Calculations on the reaction Hf(NMe2)4 → C8H23HfN4* + H* (by C-H scission; Hf(NMe2)4 = tetrakis(dimethylamido)hafnium) at a full inhibitor layer of aniline (bound by aniline → C6H6N* + ½ H2; 2.6 per nm²) on clean Mo(110) (1.54 nm² cell, gas at 10 Pa) with transition-state theory on rev-vdW-DF2//r2SCAN+rVV10 (remark: not checked against measurements; with estimated vibrations) yield a log10 of the rate constant of the reaction from the adsorbed state in s⁻¹ (250 °C) of -5.1. With transition-state theory on HSE06-D3(BJ)//r2SCAN+rVV10, we obtain for the reaction O-[C4H12NSi]* + Ti(NMe2)4 → O-Ti(NMe2)3* + [C4H12NSi]NMe2* (Ti(NMe2)4 = tetrakis(dimethylamido)titanium) at a full inhibitor layer of bis(dimethylamino)dimethylsilane (bound by SiMe2(NMe2)2 + H* → SiC4H12N* + C2H7N; 2.0 per nm²) on amorphous TiO2 with 4.1 OH per nm² (1.46 nm² cell, gas at 10 Pa) (remark: not checked against measurements; from a constrained structure, not a true saddle; one patch of a glass that a learned potential made; the true top may be higher; with estimated vibrations) a log10 of the rate constant of the reaction from the adsorbed state in s⁻¹ (250 °C) of -5.3. With transition-state theory on rev-vdW-DF2//r2SCAN+rVV10, we obtain for the reaction [C5H7O2]* + Hf(NO3)4 → NO3* + [C5H7O2]Hf(NO3)3 at a full inhibitor layer of acetylacetone (enol) (bound by Hacac + NH2* → C5H7O2* + NH3; 3.4 per nm²), less one molecule per cell, on a-Si3N4 with 4.3 NH2/nm² and 4.3 NH/nm² (1.16 nm² cell, gas at 10 Pa) (remark: not checked against measurements; from a constrained structure, not a true saddle; its edge-sharing tetrahedra may be unusually reactive; one patch of a glass that a learned potential made; the slab has a lower form; with estimated vibrations) a log10 of the rate constant of the reaction from the adsorbed state in s⁻¹ (250 °C) of -14.5. Calculations on the reaction Si-H* + SiMe3(NMe2) → Si-SiMe3* + HNMe2 (SiMe3(NMe2) = (dimethylamino)trimethylsilane) on alpha-cristobalite SiO2(101) with 4.9 surface Si-H sites/nm² (1.63 nm² cell, gas at 10 Pa) with transition-state theory on rev-vdW-DF2//r2SCAN+rVV10 (remark: this method missed its lab check on sticking probabilities; with estimated vibrations) yield a log10 of the rate constant of the reaction from the adsorbed state in s⁻¹ (250 °C) of -7.5. Calculations on the reaction Ru(dmbd)(CO)3 → Ru(dmbd)(CO)2* + CO* (Ru(dmbd)(CO)3 = tricarbonyl(2,3-dimethylbutadiene)ruthenium) on clean W(110) (1.13 nm² cell, gas at 10 Pa) with transition-state theory on optB88-vdW//r2SCAN+rVV10 (remark: r2SCAN+rVV10 missed its lab check on sticking probabilities) yield a log10 of the rate constant of the reaction from the adsorbed state in s⁻¹ (250 °C) of 9.2. Calculations on the reaction O-[C4H12NSi]* + Mo(NtBu)2(NMe2)2 → O-Mo(NtBu)2(NMe2)* + [C4H12NSi]NMe2 (Mo(NtBu)2(NMe2)2 = bis(tert-butylimido)bis(dimethylamido)molybdenum) at a full inhibitor layer of bis(dimethylamino)dimethylsilane (bound by SiMe2(NMe2)2 + H* → SiC4H12N* + C2H7N; 1.8 per nm²) on amorphous Al2O3 surface with an OH density of 7.2 nm⁻² (1.11 nm² cell, gas at 10 Pa) with transition-state theory on optB88-vdW//r2SCAN+rVV10 (remark: not checked against measurements; a higher saddle may lie on the way; an unconfirmed saddle; crowded by its periodic images; one patch of a glass that a learned potential made; the slab has a lower form; with estimated vibrations) yield a log10 of the rate constant of the reaction from the adsorbed state in s⁻¹ (250 °C) of -22.6. Calculations on the reaction O-H* + Ru(tmm)(CO)3 → O-Ru(CO)3(tmm·H)* (Ru(tmm)(CO)3 = tricarbonyl(trimethylenemethane)ruthenium) at a full inhibitor layer of acetic acid (bound by AcOH + OH* → C2H3O2* + H2O; 4.5 per nm²), less one molecule per cell, on hydroxylated m-ZrO2(-111), bridging OH coverage 4.5 nm⁻² (1.33 nm² cell, gas at 10 Pa) with transition-state theory on optB88-vdW//r2SCAN+rVV10 (remark: not checked against measurements; with estimated vibrations) yield a log10 of the rate constant of the reaction from the adsorbed state in s⁻¹ (250 °C) of -4.7. Calculations on the reaction N-H* + MoOCl4 → N-MoOCl3* + HCl on amorphous Si2N2O with 1.7 NH2, 3.4 OH and 3.4 NH per nm² (1.18 nm² cell, gas at 10 Pa) with transition-state theory on HSE06-D3(BJ)//r2SCAN+rVV10 (remark: r2SCAN+rVV10 missed its lab check on sticking probabilities; a lower path may exist; its edge-sharing tetrahedra may be unusually reactive; one patch of a glass that a learned potential made; other bonds change too; the slab has a lower form; with estimated vibrations) yield a log10 of the rate constant of the reaction from the adsorbed state in s⁻¹ (250 °C) of 2.8. With transition-state theory on optB88-vdW//r2SCAN+rVV10, we obtain for the reaction Hf(NEtMe)4 → Hf(NEtMe)3* + NEtMe* (Hf(NEtMe)4 = tetrakis(ethylmethylamido)hafnium) at a full inhibitor layer of butylphosphonic acid (bound by BuPO3H2 → PC4H10O3* + ½ H2; 5.4 per nm²), less one molecule per cell, on clean Cu(111) (1.48 nm² cell, gas at 10 Pa) (remark: not checked against measurements; a surface atom is drawn up, over an unknown barrier; from a constrained structure, not a true saddle; the inhibitors move aside, over an unknown barrier; the reference layer relaxed to a lower form; with estimated vibrations) a log10 of the rate constant of the reaction from the adsorbed state in s⁻¹ (250 °C) of -21.5. With transition-state theory on rev-vdW-DF2//r2SCAN+rVV10, we obtain for the reaction O-H* + MoCl5 → O-MoCl4* + HCl at a full inhibitor layer of ethanol (bound by EtOH + OH* → C2H5O* + H2O; 5.6 per nm²), less one molecule per cell, on Cu2O(100) with 5.6 bridging OH per nm² (a model of copper's native oxide) (1.43 nm² cell, gas at 10 Pa) (remark: not checked against measurements; an unconfirmed saddle; with estimated vibrations) a log10 of the rate constant of the reaction from the adsorbed state in s⁻¹ (400 °C) of 7.4. With transition-state theory on HSE06-D3(BJ)//r2SCAN+rVV10, we obtain for the reaction O-[C3H9Si]* + Hf(MeCp)2Me(OMe) → O-Hf(MeCp)2(OMe)* + [C3H9Si]Me (Hf(MeCp)2Me(OMe) = methoxo(methyl)bis(methylcyclopentadienyl)hafnium) at a full inhibitor layer of (dimethylamino)trimethylsilane (bound by SiMe3(NMe2) + H* → SiC3H9* + C2H7N; 2.5 per nm²), less one molecule per cell, on amorphous HfO2 surface with an OH density of 6.7 nm⁻² (1.19 nm² cell, gas at 10 Pa) (remark: not checked against measurements; an unconfirmed saddle; one patch of a glass that a learned potential made; with estimated vibrations) a log10 of the rate constant of the reaction from the adsorbed state in s⁻¹ (250 °C) of -21.1. Calculations on the reaction [C5H7O2]* + Hf(NMe2)4 → NMe2* + [C5H7O2]Hf(NMe2)3* (Hf(NMe2)4 = tetrakis(dimethylamido)hafnium) at a full inhibitor layer of acetylacetone (enol) (bound by Hacac + OH* → C5H7O2* + H2O; 2.8 per nm²) on OH-covered wurtzite CoO(0001) (5.7 bridging OH/nm²) as a model for the native oxide on Co (1.40 nm² cell, gas at 10 Pa) with transition-state theory on HSE06-D3(BJ)//r2SCAN+rVV10 (remark: not checked against measurements; a higher saddle may lie on the way; an unconfirmed saddle; other bonds change too; with estimated vibrations) yield a log10 of the rate constant of the reaction from the adsorbed state in s⁻¹ (250 °C) of -23.2. Calculations on the reaction Hf(NMe2)4 → Hf(NMe2)3* + NMe2* (Hf(NMe2)4 = tetrakis(dimethylamido)hafnium) at a full inhibitor layer of pivalic acid (bound by tBuCOOH → C5H9O2* + ½ H2; 3.8 per nm²), less one molecule per cell, on clean Ru(0001) (1.57 nm² cell, gas at 10 Pa) with transition-state theory on rev-vdW-DF2//r2SCAN+rVV10 (remark: not checked against measurements; from a constrained structure, not a true saddle; the inhibitors move aside, over an unknown barrier; with estimated vibrations) yield a log10 of the rate constant of the reaction from the adsorbed state in s⁻¹ (250 °C) of -27.5. With transition-state theory on optB88-vdW//r2SCAN+rVV10, we obtain for the reaction [C4H10O3P]* + Ru(tmm)(CO)3 → [C4H10O3P]Ru(tmm)(CO)2* + CO (Ru(tmm)(CO)3 = tricarbonyl(trimethylenemethane)ruthenium) at a full inhibitor layer of butylphosphonic acid (bound by BuPO3H2 + OH* → PC4H10O3* + H2O; 1.4 per nm²) on amorphous WO3 surface bearing 4.1 OH groups per square nanometer, a model of the native oxide on W metal (1.46 nm² cell, gas at 10 Pa) (remark: not checked against measurements; from a constrained structure, not a true saddle; its electronic state is in doubt; may be too low, as electrons probably enter the slab's coarsely sampled conduction band; one patch of a glass that a learned potential made; with estimated vibrations) a log10 of the rate constant of the reaction from the adsorbed state in s⁻¹ (250 °C) of -6.8. With transition-state theory on HSE06-D3(BJ)//r2SCAN+rVV10, we obtain for the reaction Ru(EtCp)(NC4H4) → C11H12NRu* + H* (by C-H scission; Ru(EtCp)(NC4H4) = (ethylcyclopentadienyl)(pyrrolyl)ruthenium) on model native oxide of Mo: a-MoO3, 4.1 OH nm⁻² (1.46 nm² cell, gas at 10 Pa) (remark: r2SCAN+rVV10 missed its lab check on sticking probabilities; an upper limit; from a constrained structure, not a true saddle; its electronic state is in doubt; one patch of a glass that a learned potential made; with estimated vibrations) a log10 of the rate constant of the reaction from the adsorbed state in s⁻¹ (250 °C) of -21.8. With transition-state theory on HSE06-D3(BJ)//r2SCAN+rVV10, we obtain for the reaction RuCpEt(CO)2 → Ru(C5H5)(CO)2* + Et* (opening one of the surface's Si-Si bonds; RuCpEt(CO)2 = dicarbonyl(cyclopentadienyl)(ethyl)ruthenium) on Si(100)-(2×1), with one H on each dimer atom (1.18 nm² cell, gas at 10 Pa) (remark: r2SCAN+rVV10 missed its lab check on sticking probabilities; with estimated vibrations) a log10 of the rate constant of the reaction from the adsorbed state in s⁻¹ (250 °C) of -8.1. Calculations on the reaction N-H* + Mo(NtBu)2(NMe2)2 → N-Mo(NtBu)(NHtBu)(NMe2)2* (Mo(NtBu)2(NMe2)2 = bis(tert-butylimido)bis(dimethylamido)molybdenum) on AlN(0001), with NH2 on three in four of the top Al atoms and NH3 on the rest (1.00 nm² cell, gas at 10 Pa) with transition-state theory on HSE06-D3(BJ)//r2SCAN+rVV10 (remark: r2SCAN+rVV10 missed its lab check on sticking probabilities; a lower path may exist; crowded by its periodic images; the polar slab has an unscreened field; the saddle may be that of another motion; with estimated vibrations) yield a log10 of the rate constant of the reaction from the adsorbed state in s⁻¹ (250 °C) of -12.3.